{"formula": "low-density amorphous InGaZnO4 (4.75 g/cm³)", "case": "Zn atom (bonded to 4 O; 3.44 Å from the defect) at an O vacancy (charge 0; the missing O was bonded to 3 In; nearest metals In at 1.7 Å, In at 1.9 Å, In at 2.0 Å, Zn at 3.1 Å and Zn at 3.4 Å)", "xc": "r²SCAN", "remark": "such values missed their lab check; a learned potential made the glass", "C_Q (e²qQ/h) of ⁶⁷Zn [MHz]": -5.3, "quadrupole asymmetry parameter η": 0.07}